Calculated properties

bismuth nitride (C2/m, no. 12) was studied in rev-vdW-DF2, where its calculated Eg^dir equals 0.585 eV.